First-principles data

LiReO4 (lithium rhenium oxide) (#88); r2SCANh; net moment 0.0 μB per atom
Mn-Os compound MnOs (#221); DFT (r2SCAN) (remark: the magnetic order is undecided); net moment 1.5 μB per atom
A15 Ta3Sb; DFT (r2SCAN); net moment 0.0 μB per atom
Gd3Si2B2 (Immm); DFT (r2SCAN) (remark: the magnetic order is undecided); net moment 3.3 μB per atom